Simulation summary

Formula & Symmetry & Theory & Result \\
\hline
Ba₂EuBiO₆ & P1̄, no. 2 & DFT-r2SCAN & nearest neighbours (Bi–O) 2.11 Å; nearest neighbours (Eu–O) 2.28 Å; nearest neighbours (Ba–O) 2.75 Å \\
Cu3Zn & Pmmn & DFT-r2SCAN & nearest neighbours (Cu–Cu) 2.54 Å; nearest neighbours (Cu–Zn) 2.56 Å \\
Sr13Pd2 & P-1 & DFT-r2SCAN & nearest neighbours (Sr–Pd) 3.01 Å; nearest neighbours (Sr–Sr) 4.24 Å \\
PdCu2Au & Pmmn & DFT-r2SCAN & nearest neighbours (Cu–Au) 2.61 Å; nearest neighbours (Pd–Cu) 2.61 Å \\
Ba₂Cu₂RhO₆ & R3̄m, no. 166 & DFT-r2SCAN & nearest neighbours (Cu–O) 1.82 Å; nearest neighbours (Rh–O) 2.00 Å; nearest neighbours (Ba–O) 2.74 Å \\
finnemanite (Pb₅As₃O₉Cl) & - & DFT-r2SCAN & nearest neighbours (As–O) 1.75 Å; nearest neighbours (Pb–O) 2.40 Å; nearest neighbours (Pb–Cl) 3.14 Å \\
PdAu₅ & Cmmm, no. 65 & DFT-r2SCAN & nearest neighbours (Au–Au) 2.86 Å; nearest neighbours (Pd–Au) 2.86 Å \\
Tl3NpSn2Se6 & C2/m & r2SCAN+rVV10 & nearest neighbours (Np–Se) 2.82 Å; nearest neighbours (Sn–Se) 2.92 Å; nearest neighbours (Tl–Se) 3.24 Å \\
Hf2Co3Ru & R-3m & DFT-r2SCAN & nearest neighbours (Co–Co) 2.44 Å; nearest neighbours (Co–Ru) 2.52 Å; nearest neighbours (Hf–Ru) 2.88 Å \\
Ba₃CrTa₂O₉ & C2/m, no. 12 & r2SCAN+U & nearest neighbours (Ta–O) 1.90 Å; nearest neighbours (Cr–O) 2.06 Å; nearest neighbours (Ba–O) 2.79 Å \\
spinel LiCrGeO₄ & Imma, no. 74 & r2SCAN+U & nearest neighbours (Ge–O) 1.88 Å; nearest neighbours (Li–O) 1.93 Å; nearest neighbours (Cr–O) 1.99 Å \\
C₆H₆Cl₅NZr & P2₁/c, no. 14 & r2SCAN+rVV10 & nearest neighbours (N–H) 1.02 Å; nearest neighbours (H–C) 1.08 Å; nearest neighbours (C–C) 1.39 Å; nearest neighbours (C–Cl) 1.74 Å; nearest neighbours (Zr–Cl) 2.35 Å \\